First-principles data

With r2SCAN on r2SCAN+rVV10 geometries, we obtain for the reaction Si-CH3 + HF → Si-F + CH4 of one molecule with one Si-CH3 bond in carbon-doped oxide (SiCOH) with two CH3 for every three Si (amorphous Si27C18O45H54 model) (one representative site, d(Si–C) = 1.83 Å, attacked Si bound to 3 O + 1 C, leaving C to 3 H + 1 Si, ∠Si–C–X = 110°, 110°, 113°) (remark: the same calculation in r2SCAN+rVV10 missed its lab check on reaction energies; the glass is a bond-switching model) a reaction energy (from the free gas and the empty glass, with the by-product removed to the gas, negative if favourable) of -1.68 eV.
Calculations on the reaction O-H* + Hf(NMe2)4 → O-Hf(NMe2)3* + HNMe2 (Hf(NMe2)4 = tetrakis(dimethylamido)hafnium) at a full inhibitor layer of acetic acid (bound by AcOH + OH* → C2H3O2* + H2O; 4.1 per nm²), less one molecule per cell, on amorphous MoO3 with 4.1 OH per nm² (a model of molybdenum's native oxide) (1.46 nm² cell) with rev-vdW-DF2//r2SCAN+rVV10 (remark: not checked against measurements; a structure isn't fully relaxed; one patch of a glass that a learned potential made; the reference layer relaxed to a lower form) yield a reaction energy (from the separated reactants to the separated products) of -1.78 eV.
With r2SCAN+rVV10//rev-vdW-DF2, we obtain for the surface reaction CH2CHCHCH_ads → CH2CHCHC_ads + H_ads on single-crystal Ru(10-11) (remark: not checked against measurements) a reaction energy (each species adsorbed separately) of -0.75 eV.
Calculations on C2H2* dissociation to CHC* + H* on the Al3Sc(111) surface exposing both Al and Sc with RPBE//rev-vdW-DF2 (remark: not checked against measurements) yield a reaction energy (each species adsorbed separately) of 0.59 eV.
Calculations on Ti(NH3)I3* dissociation to Ti(NH2)I3* + H* on the TiN(100) surface exposing both N and Ti with optB88-vdW//rev-vdW-DF2 (remark: this method puts whole depositions too far uphill) yield a reaction energy (each species adsorbed separately) of -0.62 eV.
With optB88-vdW//rev-vdW-DF2, we obtain for the reaction CH3NH2* → CH3* + NH2* on Al/Rh-terminated RhAl(110) (remark: not checked against measurements) a reaction energy (each species adsorbed separately) of 0.11 eV.
Calculations on the elementary step CH3CHCH* → CH2CHCH* + H* on the Si-terminated (011) surface of MnP-type RhSi (axes b < a < c) with optB88-vdW//rev-vdW-DF2 (remark: not checked against measurements) yield a reaction energy (each species adsorbed separately) of -0.06 eV.
With optB88-vdW//rev-vdW-DF2, we obtain for the reaction cyclo[CH2CH2CH2CH2CH2CH2]* → cyclo[CH2CH2CH2CH2CH2CH]* + H* on Rh(111) (remark: not checked against measurements) a reaction energy (each species adsorbed separately) of 0.13 eV.
Calculations on the reaction SiHF* → SiF* + H* on Si-terminated C49-TiSi2(021) (axes a < c < b) with r2SCAN+rVV10//rev-vdW-DF2 (remark: not checked against measurements) yield a reaction energy (each species adsorbed separately) of -0.52 eV.
With HSE06-D3(BJ)//r2SCAN+rVV10, we obtain for the reaction O-H* + HfCp(NMe2)3 → O-Hf(C5H5)(NMe2)2* + HNMe2 (HfCp(NMe2)3 = (cyclopentadienyl)tris(dimethylamido)hafnium) on a-TiO2 with a surface OH coverage of 4.1 per nm² (surface cell area 1.46 nm²) (remark: not checked against measurements; one patch of a glass that a learned potential made) a reaction energy (from the separated reactants to the adsorbed products) of -3.54 eV, a reaction energy (from the separated reactants to the separated products) of -2.03 eV and a desorption energy of the gaseous product of 1.51 eV.
Calculations on *AlBr2 → *AlBr + *Br on Al3Ta(110) (Al-terminated) with RPBE//rev-vdW-DF2 (remark: this method puts whole depositions too far uphill; the surface itself rearranges) yield a reaction energy (each species adsorbed separately) of 0.45 eV.
Calculations on the reaction IrO(chd)* → Ir(chd)* + O* on Ir(211) (chd: 1,3-cyclohexadiene) with RPBE//rev-vdW-DF2 (remark: this method puts whole depositions too far uphill) yield a reaction energy (each species adsorbed separately) of -1.06 eV.
With r2SCAN+rVV10//rev-vdW-DF2, we obtain for the reaction Al(N(CH3)2)(EtCp)* → Al(EtCp)* + N(CH3)2* on Al/Ni-terminated NiAl(110) (remark: this method puts whole depositions too far uphill) a reaction energy (each species adsorbed separately) of 0.34 eV.
Calculations on the etch step (*NH)2(*O)SiF + HF(g) + H2O(g) → (*NH)(*O)SiF2 + *NH2 + H2O(g) (HF breaking the Si-N back bond, with H2O as the proton's relay) on amorphous Si2N2O surface bearing 1.7 NH2 groups, 3.4 OH groups and 3.4 NH groups per square nanometer (Si site with initial bond lengths Si–F 1.59 Å, Si–O 1.64 Å, Si–N 1.69 and 1.71 Å, 1.71 Å bond cleaved, 1.18 nm² cell) with HSE06-D3(BJ)//r2SCAN+rVV10 (remark: not checked against measurements; its edge-sharing tetrahedra may be unusually reactive; one patch of a glass that a learned potential made; one site of one small amorphous model; the surface is metastable, as it has a lower form) yield a reaction energy (from the separated reactants to the separated products) of -1.17 eV, a reaction energy (from the separated reactants to the adsorbed products, before desorption) of -1.70 eV and a desorption energy of the gaseous product of 0.53 eV.
Calculations on the reaction CNH* → NH* + C* on Cu(111) with rev-vdW-DF2 (remark: not checked against measurements) yield a reaction energy (each species adsorbed separately) of 1.90 eV.
With r2SCAN+rVV10//rev-vdW-DF2, we obtain for the surface reaction SiF3CH3_ads → SiF2CH3_ads + F_ads on single-crystal Mo(110) (remark: not checked against measurements) a reaction energy (each species adsorbed separately) of -0.80 eV.
With r2SCAN+rVV10, we obtain for the reaction Ru(tmm)(CO)3 → Ru(tmm)(CO)2* + CO (Ru(tmm)(CO)3 = tricarbonyl(trimethylenemethane)ruthenium) at a full inhibitor layer of bis(dimethylamino)dimethylsilane (bound by SiMe2(NMe2)2 + H* → SiC4H12N* + C2H7N; 1.9 per nm²) on amorphous RuO2 film on Ru(0001) bearing 3.8 OH/nm² (model of the native oxide on Ru) (surface cell area 1.57 nm²) (remark: not checked against measurements; one patch of a glass that a learned potential made) a reaction energy (from the separated reactants to the separated products) of 1.10 eV.
With optB88-vdW//r2SCAN+rVV10, we obtain for the reaction O-H* + Ru(tmm)(CO)3 → O-Ru(CO)3(tmm·H)* (Ru(tmm)(CO)3 = tricarbonyl(trimethylenemethane)ruthenium) at a full inhibitor layer of 1,3-dimethylimidazol-2-ylidene (bound by IMe + H* → C5H9N2*; 0.7 per nm²) on methylated amorphous SiO2 as a model for SiOCH, with 2.8 Si–CH3 nm⁻² and 1.4 OH nm⁻² (surface cell area 1.45 nm²) (remark: not checked against measurements; one patch of a glass that a learned potential made; the slab may have a lower form) a reaction energy (from the separated reactants to the adsorbed products) of -0.65 eV.
With rev-vdW-DF2, we obtain for breakdown of CH3CH already adsorbed on tungsten (110) into CH3* and CH* (remark: not checked against measurements) a reaction energy (each species adsorbed separately) of -1.00 eV.
Calculations on the etch step *PtBr + *Br → PtBr2(g) (the Pt is an adatom, and takes Br from the terrace) on Pt(111) with 3.7 Br per nm² on its terrace (1.07 nm² cell) with r2SCAN+rVV10 (remark: not checked against measurements; its electronic state is in doubt) yield a reaction energy (to the adsorbed product in its lowest form found) of -0.55 eV.
With ωB97M-V//r2SCAN+rVV10, we obtain for the ligand transfer F* + BBr3 → Br* + BFBr2, which hands Br to a top Hf atom (originally bonded to 5 F and 3 O) on fluorine-terminated m-HfO2(-111) with a F surface density of 18.3 nm⁻² (1.31 nm² supercell) (remark: not checked against measurements; a surface atom is also pulled from its site; the product has a lower form; the starting site has a lower form; the surface is metastable, as it has a lower form) a reaction energy (from the separated reactants to the separated products) of 0.42 eV and a desorption energy of the gaseous product of 0.63 eV.
Calculations on the reaction Me-amd* → CH3NC(CH3)NCH2* + H* on Ni-terminated δ-Ni2Si(100) (axes b < a < c) (Me-amd: N,N'-dimethylacetamidinate) with RPBE//rev-vdW-DF2 (remark: not checked against measurements) yield a reaction energy (each species adsorbed separately) of 0.27 eV.
With optB88-vdW//rev-vdW-DF2, we obtain for the reaction Mo((CH3)3CNH2)((CH3)3CN)(NH2)* → Mo((CH3)3CN)(NH2)* + (CH3)3CNH2* on Mo/N-terminated β-Mo2N(001) (remark: this method puts whole depositions too far uphill; the program warned about an electronic state) a reaction energy (each species adsorbed separately) of -0.51 eV.
With RPBE//rev-vdW-DF2, we obtain for the reaction CH3CHC* → CH2CHC* + H* on Si-terminated IrSi(011) (axes b < a < c) (remark: not checked against measurements) a reaction energy (each species adsorbed separately) of 0.13 eV.